{"compound": "hexagonal Ta₃IrGa₅", "space_group": "P6̄2m, no. 189", "method": "r2SCAN meta-GGA", "density of states within about 0.2 eV of the Fermi energy [states/eV per atom]": 0.622}
{"compound": "HfZr2TiO8", "space_group": "P-42m", "system": "+0.5% biaxial strain in the (100) plane", "method": "r2SCAN meta-GGA", "calculated bandgap energy [eV]": 3.9}
{"compound": "rhombohedral K₃LuBr₆", "space_group": "R3, no. 146", "method": "DFT (PBEsol)", "incompressibility [GPa]": 14}
{"compound": "In3As2P", "space_group": "I-4m2", "method": "PET-OMAD-S (machine-learned potential)", "elastic constant C44 [GPa]": 35.82, "Voigt-Reuss-Hill Poisson ratio ν_VRH": 0.294, "empirical Vickers hardness estimate [GPa]": 4.027, "longitudinal sound speed in the polycrystalline material [km s⁻¹]": 4.143, "transverse acoustic velocity vT in polycrystalline form [km s⁻¹]": 2.237, "elastic Debye temperature θD [K]": 246.9}